## ZnO (P63mc) with Sb on 2.08% of the Zn sites (8.8×10²⁰ cm⁻³), periodic array of neutral dopants, at the undoped r2SCAN lattice, site symmetry 3m, no spin-orbit coupling
HSE06 on r2SCAN geometries results
remark: not checked against measurements; another form is close in energy, and other methods may prefer it
doped-to-undoped band velocity ratio at the Fermi surface, corrected for supercell band folding: 0.92
Fermi-surface spectral weight of the unfolded band: 85 %
Sb character of the band at the Fermi surface: 4.2 %
projected weight of the undoped band on the atom to be replaced, at the Fermi surface: 1.0 %